## Ti₃TaAl₂N₂ (space group P3m1)
r2SCAN results
formation energy from the elements: -1.2 eV per atom

## NbZn₁₆ (space group Cmcm)
r2SCAN results
formation energy from the elements: -0.1 eV per atom

## NaCu₂HgF₈ (space group I422)
r2SCAN results
formation energy from the elements: -1.9 eV per atom

## La₂U₂O₇ (space group Fd3̄m)
r2SCAN+U results
formation energy from the elements: -3.7 eV per atom

## KVO(PO₄) (space group Pna2₁)
r2SCAN+U results
formation energy from the elements: -2.6 eV per atom

## Zr3Sn (space group Pmmn)
r2SCAN results
formation energy from the elements: -0.4 eV per atom

## Ca2YHfSb4 (space group P2/m)
r2SCAN+rVV10 results
formation energy from the elements: -1.0 eV per atom

## Cs₂KLuCl₆ (space group Fm3̄m)
r2SCAN+rVV10 results
formation energy from the elements: -2.5 eV per atom

## Pr₂Ru₃Ge₅ (space group Ibam)
r2SCAN results
formation energy from the elements: -0.7 eV per atom

## NaBeF₃ (space group C2/c)
r2SCAN results
formation energy from the elements: -3.3 eV per atom

## C₁₆H₃₂In₂N₄ (space group P1̄)
r2SCAN+rVV10 results
formation energy from the elements: 0.0 eV per atom

## K2MgHgI6 (space group P1)
r2SCAN+rVV10 results
formation energy from the elements: -1.1 eV per atom

## Fe₅Rh (space group C2/m)
r2SCAN results
formation energy from the elements: -0.1 eV per atom

## AuTeI (space group P21/c)
r2SCAN+rVV10 results
formation energy from the elements: -0.1 eV per atom

## Na₃Cr₂P₃S₁₂ (space group P2₁/c)
r2SCAN results
formation energy from the elements: -0.8 eV per atom

## CoZn (space group P4/mmm)
r2SCAN results
formation energy from the elements: 0.0 eV per atom